Computed values

DFT (r2SCAN) gives La3Pt4Au2 in C2/m an average atomic basin volume of lanthanum from Bader analysis of 20.6 Å3, an average atomic basin volume of platinum from Bader analysis of 24.6 Å3 and an average atomic basin volume of gold from Bader analysis of 24.2 Å3.

hybrid DFT (HSE06) gives orthorhombic potassium lithium oxide KLiO in Pnma a calculated band gap of 4.19 eV.

r2SCAN+rVV10 predicts that triclinic C11H12FIN4O3 in P1 has a formation enthalpy of -0.26 eV atom⁻¹.

DFT (r2SCAN) predicts that orthorhombic intermetallic Zr2Ni3Ir3 in Pmmm has a partial DOS of Zr 4d states at E_F per eV and Zr atom of 0.18, a partial DOS of Ni 3d states at E_F per eV and Ni atom of 0.44 and a partial DOS of Ir 5d states at E_F per eV and Ir atom of 0.52.

r2SCAN+rVV10 gives Rb6AuH2Cl3 in C2/m an average atomic basin volume of rubidium from Bader analysis of 30.4 Å3, an average atomic basin volume of gold from Bader analysis of 47.5 Å3, an average atomic basin volume of hydrogen from Bader analysis of 25.6 Å3 and an average atomic basin volume of chlorine from Bader analysis of 39.7 Å3.

r2SCAN+U predicts that triclinic lanthanum magnesium iron oxide LaMgFe2O6 in P1 has a volume of 11.1 Å3/atom.

DFT (r2SCAN) predicts that orthorhombic Cs2MgHF3 in Immm has an average atomic basin volume of cesium from Bader analysis of 33.2 Å3, an average atomic basin volume of magnesium from Bader analysis of 5.2 Å3, an average atomic basin volume of hydrogen from Bader analysis of 12.8 Å3 and an average atomic basin volume of fluorine from Bader analysis of 15.3 Å3.

DFT (r2SCAN) gives orthorhombic intermetallic Y3Pt2Ga9 in Immm a σ_abs/V for a small spherical nanoparticle in water at λ = 400–700 nm of 12 μm²/μm³ and a σ_abs/V for a small spherical nanoparticle in water at λ = 700–1350 nm of 4.3 μm²/μm³.

r2SCAN+rVV10 gives orthorhombic Ba2BiSbS5 in Cmc2_1 a magnitude of the Sb quadrupole coupling constant of 93.0 MHz and a Sb NQR frequency ν_NQR (highest line) of 24.8 MHz.

r2SCAN+rVV10 gives monoclinic Ge2SeS in P2_1/m a B/G of 1.39, a compressional wave velocity of 3.52 km s⁻¹, a shear wave velocity of 2.13 km s⁻¹, a mean acoustic wave velocity of 2.36 km s⁻¹, a θ_D of 249 K and a glass limit of κ_lat of 0.55 W m-1 K-1.

DFT (r2SCAN) predicts that the 99Ru Mössbauer spectrum of La2RuIrP2O2 in P-4m2 has a δ(Ru) relative to metallic Ru of -0.44 mm/s, a nuclear quadrupole coupling constant of ruthenium of -0.01 mm/s, a zz component of the Ru electric-field-gradient tensor in its principal axis system of -0.078 ×10²¹ V/m² and a ruthenium electric field gradient (EFG) asymmetry parameter of 0.00.

DFT (r2SCAN) predicts that Ca3Al5 in P63/mmc has a partial DOS of Ca 3d states at E_F per eV and Ca atom of 0.28 and a partial DOS of Al 3p states at E_F per eV and Al atom of 0.27.